Computed values

RbCrVCl6 (space group P-31c) by r²SCAN -> ρ 2.636 g/cm^3, average nearest-neighbor distance 2.486 angstrom, unit cell dimension a 6.271 angstrom, lattice parameter c 14.84 angstrom